ordered Be2Hf0.5Zr0.5 (space group C2/m) by LDA (remark: doubtful: it includes the strain energy of another functional's geometry) -> E_mix (ref. Be2Hf and Be2Zr, both P6/mmm) 0.484 meV atom⁻¹